Simulation summary

Within rev-vdW-DF2, fluorine loss from adsorbed SiClF$_{3}$ (SiClF$_{3}$* → SiClF$_{2}$* + F*) on the Mo/Si-terminated (110) slab of tetragonal MoSi$_{2}$ (remark: DFT didn't follow the whole path) is found to have a d(Si–F) at the transition state for the bond being cleaved of 2.33 angstrom, a ν‡ (magnitude of the imaginary frequency, fixed slab) of 152 cm-1, a total net Bader charge of the adsorbed species in the TS geometry of -0.96 e and an E$_{ZPE}$(TS) − E$_{ZPE}$(IS) of -0.06 eV. Within rev-vdW-DF2, the cleavage of adsorbed SiFCH3 into adsorbed SiCH3 and one F adatom on the Si-terminated (021) face of TiSi2 in the C49 structure (lattice constants ordered a < c < b) is found to have a d(Si–F) at the transition state for the bond being cleaved of 2.01 angstrom, a ν‡ (magnitude of the imaginary frequency, fixed slab) of 169 cm-1, a total net Bader charge of the adsorbed species in the TS geometry of -0.49 e and an E$_{ZPE}$(TS) − E$_{ZPE}$(IS) of -0.03 eV. Within rev-vdW-DF2, SiFN(CH$_{3}$)$_{2}$* → SiN(CH$_{3}$)$_{2}$* + F* on Co/Si-terminated CoSi$_{2}$(110) is found to have a d(Si–F) at the transition state for the bond being cleaved of 1.93 angstrom, a ν‡ (magnitude of the imaginary frequency, fixed slab) of 122 cm-1, a total net Bader charge of the adsorbed species in the TS geometry of -0.25 e and an E$_{ZPE}$(TS) − E$_{ZPE}$(IS) of -0.07 eV.